Simulation summary

1. Cd3HgSe2Te2 [Amm2], neutral oxygen interstitial, supercell size: 32 atoms: r²SCAN maximum change in position of a host atom 0.881 angstrom
2. MnNi2Zn (110) [Fm-3m], 4.0 Å slab: PBEsol+SOC near-Fermi-level density of states (DOS, window half-width ≈ 0.2 eV) 0.483 states/eV per atom, highest spin magnetic moment among all atomic sites 3.866 μB, largest single-atom μ_orb (magnitude) 0.024 μB
3. WSTe [P-6m2], As substituting for Te, 1 in 8: LDA calculated energy gap between occupied and unoccupied states 0.000 eV
4. La3Sn4Bi [I4/mcm], neutral La vacancy (8-fold site), 32-atom cell: r²SCAN near-Fermi-level density of states (DOS, window half-width ≈ 0.4 eV) 0.478 states/eV per atom
5. ZrSe5 [Cmcm], 2D slab, 1L: LDA (remark: doubtful) workfunction 5.20 eV
6. W3SnS7Se [P3m1], sulfur-site bismuth (site 7 of 7), 1 in every 21 substituted: HISS near-Fermi-level density of states (DOS, window half-width ≈ 0.4 eV) 0.130 states/eV per atom
7. Tl2ReBr6 [C2/m], 2D slab, thickness of 2 layers: r²SCAN+rVV10 (remark: not the ground state) CBM depth below vacuum 4.71 eV
8. Zn6SSe5 [Pmm2], selenium-site tellurium (site 2 of 3), 1 in every 10 substituted: r²SCAN+SOC (remark: doubtful: it includes the strain energy of another functional's geometry) substitution energy 0.77 eV
9. LaPd4Sn2 (100) [P42/mnm], 12.0 Å slab: HSE06 calculated electronic band gap 0.00 eV
10. Ca2PtAu (010) [Amm2], 7.8 Å slab: HSE06 calculated electronic band gap 0.00 eV
11. In3GaAs3P [P4/mmm]: r²SCAN V/N 21.5 Å³/atom
12. WCrFeAl [F-43m], aluminum-site silicon, 1 in every 8 substituted: r²SCAN+rVV10 (remark: doubtful: the cells may be in different spin or electronic states, so their differences needn't come from the stated change) near-Fermi-level density of states (DOS, window half-width ≈ 0.4 eV) 0.694 states/eV per atom, spin polarization near the Fermi level -73.51 %, highest spin magnetic moment among all atomic sites 1.126 μB
13. La2Rh3Ge (10-10) [P63/mmc], 14.6 Å slab: PBEsol near-Fermi-level density of states (DOS, window half-width ≈ 0.2 eV) 0.677 states/eV per atom
14. K2MnGeF6 [R-3]: r²SCAN (remark: without LO-TO splitting) highest-frequency Γ mode without LO–TO splitting 454 cm-1
15. SrCaGaSi [Amm2], calcium-site tungsten, 1 in every 7 substituted: OFR2 (remark: doubtful: it includes the strain energy of another functional's geometry) substitution energy 4.08 eV
16. ScAgSe2 [R3m], selenium-site arsenic (6-fold site), 1 in every 14 substituted: HSE06 (remark: doubtful: the run may have ended in a false, metastable or unconverged electronic or spin state) calculated widest band gap in the vicinity of the Fermi level 1.498 eV, calculated energy gap between occupied and unoccupied states 0.000 eV